Computed values

Crystal	System	Theory	Remark	Result
freestanding (010)-oriented HfO2 thin film 6 cation layers thick, cut from the ferroelectric orthorhombic Pca2_1 phase	polar along c, peroxide formed by adding 2 O to each face of the 26 Å² cell	LDA on r2SCAN+rVV10 geometries	not checked against measurements	γ_surf (mean of both faces, relative to the crystal and free O2 at 0 K) 1.85 J/m^2; total energy referenced to the bulk monoclinic (P21/c) crystal and isolated O2 molecules at T = 0 K 554.5 meV per cation; parent bulk phase energy with the monoclinic (P21/c) bulk set to zero 48.6 meV per cation; adsorption energy per O atom as peroxide, relative to the bare film and O2 (negative if favorable) -0.233 eV; absolute vacuum-level difference between the two surfaces 1.13 eV
isolated slab with 2 metal-atom layers built from bulk P21/c Hf0.5Zr0.5O2 in the (010) orientation	plane-by-plane Hf/Zr ordering, uncovered surfaces	PBEsol on r2SCAN+rVV10 geometries	not checked against measurements; it may have no barrier to the lower form; only metastable	γ_surf (mean of both faces) 2.07 J/m^2; E − E(bulk monoclinic P21/c) 1716.7 meV per cation; absolute vacuum-level difference between the two surfaces 0.26 eV
a free-standing (-101) film of 8 cation layers cut from monoclinic (P21/c) ZrO2	with 3 × (O replaced by NH) on each face per 35 Å² cell	PBEsol on r2SCAN+rVV10 geometries	not checked against measurements	γ_surf (mean of both faces, relative to the crystal and free NH3 and H2O at 0 K) 2.58 J/m^2; relative energy ΔE with the bulk m-phase (P21/c) and isolated NH3 and H2O at 0 K as reference states 712.2 meV per cation; energy of reaction of the bare film with NH3 to release H2O, per O replaced by NH (exothermic if negative) 0.912 eV